First-principles data

| crystal | space group | system | functional | result |
|---|---|---|---|---|
| Ba2GaNbO6 | Fm-3m | - | DSH | calculated smallest direct gap 5.765 eV |
| Ga7As6Sb | I-4m2 | - | PET-MAD-S 1.6+D3(BJ) (machine-learned potential) | volume 23.3 Å³ per atom |
| Ir2CuAl4 | R-3m | +1.5% shear strain between [1-100] and [11-20] | PBEsol | lowest optical phonon at the zone centre (negative if imaginary) 68.65 cm⁻¹ |
| Ti2Zn2InGa | P-6m2 | - | PET-OMAD-S (machine-learned potential) | bulk modulus 108 GPa |
| B19 TiNi | Pmma | - | HISS | density of states within about 0.2 eV of the Fermi level 0.387 states/eV per atom; mean Fermi velocity 4.776 10⁵ m/s |
| ScZnIn2 | P4/mmm | - | HSE06 | calculated band gap 0.00 eV |
| In3Al2P4Sb | R3m | - | r²SCAN | lowest optical phonon at the zone centre (negative if imaginary) 30.70 cm⁻¹ |
| BaSrCu2Ga2 | P-3m1 | - | HSE06 | calculated band gap 0.00 eV |